Within OFR2, AuSnSb [F-43m] is found to have an energy of formation of 0.00 eV/atom.
MoSn3Se8 [P3m1] was studied in LDA (remark: doubtful: the average over energy may be far from the value at the Fermi level itself, and can even change the other way), where its density of states within about 0.4 eV of the Fermi level equals 0.328 states/eV per atom.
Within GAM, PbSn4Se5 [C2/m] (-1.2% biaxial strain parallel to (001)) is found to have a volume of 30.4 Å³/atom.
Within PBEsol, Pb2ZrSnO6 [Pmm2] is found to have a lattice constant a of 4.123 Å, a lattice constant b of 5.795 Å, a lattice constant c of 5.900 Å, a density of 8.485 g/cm³ and a mean distance to the nearest neighbour of 2.103 Å.
Within PBEsol, Ba2HfTaO6 [P4/mmm] (remark: without LO-TO splitting) is found to have a top optical phonon of 741 cm-1.
RbPbBi [P6_3mc] was studied in HSE06, where its energy of formation equals -0.30 eV/atom.
Within rVV10, Sn2NiF6 [P-3] (ferromagnetic) is found to have a computed band gap of 1.54 eV.
Within MS1, SnC2N2Se2 [P-1] is found to have a hole mass (harmonic mean over directions) of 0.638 m_e.
Within LDA, CoBiS3 [C2/m] is found to have a lowest optical phonon at the zone centre (negative if imaginary) of 62.64 cm⁻¹.
Within r2SCAN, niobium monoboride (NbB) [Pnma] is found to have a computed band gap of 0.00 eV. As measured, NbB (B_f, Cmcm) has a band gap of 0 eV (a metal, no gap).
Within r2SCAN, CaNbVO6 [P-1] (P-1 site ordering, fraction of unlike pairs = 67%) is found to have a density of 3.974 g/cm³, a mean distance to the nearest neighbour of 1.841 Å, a lattice constant a of 5.174 Å, a lattice constant b of 7.034 Å and a lattice constant c of 7.369 Å.
Cu2TiSe2Te [Imm2] (+1.5% biaxial strain parallel to (001)) was studied in HSE06, where its computed smallest direct gap equals 1.484 eV, its energy relative to the unstrained cell equals 1.606 meV/atom and its mean in-plane stress, positive in tension equals 0.848 GPa.
Within r²SCAN+rVV10, alpha-lead(II) oxide [P4/nmm] ([100]–[001] shear strain: +6.75%) is found to have a mean distance to the nearest neighbour of 2.307 Å, a shortest distance from O to its first shell of neighbours of 2.307 Å and a longest distance from O to its first shell of neighbours of 2.322 Å.
A 2D slab of CoCrS2Br2 (uniaxial Δa/a0 = +1%, with a the shortest lattice vector) was studied in HSE06, where its largest spin moment on one atom equals 2.806 μB.
In4Bi [P-3m1] was studied in LDA, where its density of states within about 0.2 eV of the Fermi level equals 0.394 states/eV per atom.
RbNaMoF6 [P312] was studied in PBEsol, where its elastic constant C44 equals 11.27 GPa, its Poisson's ratio (Hill average) equals 0.323, its longitudinal speed of sound in a polycrystal equals 3.232 km/s, its transverse speed of sound in a polycrystal equals 1.654 km/s and its elastic Debye temperature equals 208.0 K.
Within LDA, Ag2Si3 [P63/mmc] is found to have a computed band gap of 0.00 eV.
Within B3LYP, BiAs3Se6 [P2_1/m] (+1.5% equibiaxial strain in (001), other strain components zero) is found to have a computed band gap of 1.47 eV.
Within LDA, CaHgGe [P4/nmm] is found to have a volume of 22.6 Å³/atom.
Within DD-r²SCANH, ZrTiGe2O8 [I-4] is found to have a computed band gap of 4.92 eV.
BiF3 [Cmcm] was studied in TASK, where its median energy of the optical transitions equals 9.912 eV.
Within MS-B86bl, cubic barium metaplumbate is found to have an energy of formation of -1.56 eV/atom.
La2Pd2Au3 [C2/m] (+0.75% biaxial strain parallel to (010)) was studied in PET-OMAD-S (machine-learned potential), where its volume equals 21.2 Å³/atom.
NbSn2PtTe7Se [Pm] (-0.75% [001] uniaxial strain) was studied in PBEsol, where its volume equals 27.9 Å³/atom.
Ni6Ga2Zn [C2/m] was studied in r2SCAN, where its energy of formation equals -0.17 eV/atom.
Mg2ZrTiO6 [R3] (+2% biaxial strain parallel to (11-20)) was studied in PBEsol, where its volume equals 11.0 Å³/atom.
Co2PtCu2Al3 [Pmm2] was studied in MACE-MPA-0 (machine-learned potential), where its energy of formation equals -0.40 eV/atom.
Within N12, SiCoGe [Pnma] (+2% [010] uniaxial strain) is found to have a density of states within about 0.4 eV of the Fermi level of 0.587 states/eV per atom, an energy relative to the unstrained cell of 2.282 meV/atom and a uniaxial stress, positive in tension of 2.725 GPa.
Within HSE06, Nb2NiBi [P2_1/m] (-0.5% biaxial strain parallel to (010)) is found to have a volume of 17.9 Å³/atom.
Within r2SCAN, monoclinic aluminum niobate [C2/m] (+1.6% strain along [010], no Poisson relaxation) (remark: doubtful) is found to have a hole mass (harmonic mean over directions) of 3.066 m_e.
Within HSE06, Cd3CaO4 [Cmmm] (+1% biaxial strain parallel to (001)) is found to have a volume of 13.5 Å³/atom.
Within DD-RSH-CAM, Rb3MnO4 [I-42m] is found to have a net moment of 0.25 μB/atom.